DFT results

scalar-relativistic r²SCAN predicts that a free pair of neutral carbon and zinc atoms (lowest-energy state found, ratio of the interatomic potential to the unscreened nuclear repulsion) (remark: not checked against measurements) has a screening function (0.4 Å apart) of 0.113, a screening function (0.45 Å apart) of 0.0916, a screening function (0.5 Å apart) of 0.0727, a screening function (0.6 Å apart) of 0.0463, a screening function (0.7 Å apart) of 0.0308 and a screening function (0.8 Å apart) of 0.0211.

RPBE//rev-vdW-DF2 gives the reaction Ti(N(CH3)2)2(NH3)* → Ti(N(CH3)2)(NH3)* + N(CH3)2* on N/Ti-terminated TiN(100) (remark: a lower path, on which other bonds change too, may exist) an activation barrier from the adsorbed reactant of 1.63 eV.

HISS gives hydrogen in an interstitial position adjacent to a magnesium dopant on a silicon site (H_i–Mg_Si) in low quartz (silicon(IV) oxide) (overall spin moment 0 μB when the defect charge is +1, 1 μB when it is 0, metastable arrangement when it is 0) (remark: it has rearranged away from the named sites; a lower electronic state was found; one vibration describes it poorly; from an extrapolated curve; such barriers missed their lab check, and real ones can be far lower) a classical capture barrier from the configuration-coordinate curves (electron capture at charge +1) of 0.10 eV.

r2SCAN predicts that near-interface O vacancy in Al2O3/Al0.25Ga0.75N(0001) (3.9 Å deep in a-Al2O3 on N-face Al0.25Ga0.75N (000-1), interface 2, 4 Al neighbours) (remark: one site in one model; a metastable level in HSE06; the glass itself may hold the carrier; the same calculation in HSE06 missed its lab check) has a transition level above valence band of Al0.25Ga0.75N (+1/0) of 2.75 eV.

r2SCAN predicts that hydrogen in an interstitial position (H_i) in cubic boron monoarsenide has a Bader charge of the H atom (defect charge +1) of -0.53 e, a Bader charge of the H atom (defect charge 0) of -0.51 e and a Bader charge of the H atom (defect charge -1) of -0.61 e.

r²SCAN+rVV10 predicts that initially clean amorphous HfO2 after adsorption of 15.1 HCl/nm² (cell area 1.20 nm²) (remark: a rebuilt layer, which a real surface needn't reach; one patch of a glass that a learned potential made) has a mean Bader charge before the modification (surface O bonded to 1 H of the added atoms) of -1.33 e, a mean Bader charge after the modification (surface O bonded to 1 H of the added atoms) of -1.32 e, a mean length of the intact back bonds to Hf before the modification (surface O bonded to 1 H of the added atoms) of 2.123 Å and a mean length of the intact back bonds to Hf after the modification (surface O bonded to 1 H of the added atoms) of 2.156 Å.

ωB97M-V/SMD//B3LYP-D4 with no outer waters predicts that aqueous [WF7(OH)]²⁻ (dodecahedral, singlet) has a HOMO energy of -11.093 eV, a LUMO energy (may be a diffuse state) of -0.336 eV, a continuum solvation energy of -830.6 kJ/mol and a dipole moment (about the center of mass) of 2.74 D.

HISS predicts that nitrogen substituting for oxygen in amorphous gallium zinc oxide with Ga:Zn = 1:1 (fourfold O site in the pristine host, with Ga at 1.91 Å and Zn at 1.98, 2.00 and 2.02 Å) (remark: a learned potential made the glass; not checked against measurements, and a related check on crystals missed; a single hole may be bound too weakly; one site in one model) has an effective correlation energy U of -0.34 eV.

CCSD(T)//PBE0-D3(BJ) gives the gas-phase reaction Al(vinyl)3 → AlH(vinyl)2 + C2H2 (remark: not checked against measurements) an activation enthalpy at 298 K (one step) of 201.0 kJ/mol.

HSE06 on r²SCAN geometries gives an O atom (bonded to 1 Ga and 2 Zn; 2.75 Å from the defect) at an O vacancy (charge 0; the missing O was bonded to 4 Zn; nearest metals Zn at 1.5 Å, Zn at 1.5 Å, Zn at 1.8 Å, Ga at 2.9 Å and Zn at 3.0 Å) in amorphous Ga-Zn oxide (Ga:Zn = 1:2) (remark: such values missed their lab check; a learned potential made the glass) a quadrupole coupling C_Q of ¹⁷O of 5.02 MHz.

r²SCAN+rVV10 gives a short-circuited capacitor of tetragonal P4mm BaTiO3(001) with TiN(001) electrodes (16 cation planes thick, ending in TiO2 below and BaO above, rock-salt TiN strained to fit the film, abrupt single-domain model, polarized toward the top interface, at the interface that the polarization points away from) (remark: not checked against measurements; the electrode is strained by up to 6.1%) an areal density of contacts from the film's Ti to the electrode's Ti of 25.4 per nm², a shortest length of contacts from the film's Ti to the electrode's Ti of 2.91 Å and a mean length of contacts from the film's Ti to the electrode's Ti of 2.94 Å.

r²SCAN ΔSCF on r²SCAN+rVV10 geometries gives an N atom (bonded to 2 H and N; donating an H bond to O) of intact adsorbed N2H4 on amorphous Al2O3 with 7.2 OH groups/nm² (coverage 0.90 × 10¹⁴ cm⁻²) (remark: not checked against measurements; one small patch, and a learned potential made the glass; the surface is metastable, as it has a lower form) a core-level N 1s binding-energy shift (relative to N bonded to 2 H and N in gaseous N2H4) of 0.29 eV, an initial-state part of the N 1s shift (relative to N bonded to 2 H and N in gaseous N2H4) of 1.51 eV and a final-state (screening) part of the N 1s shift (relative to N bonded to 2 H and N in gaseous N2H4) of -1.22 eV.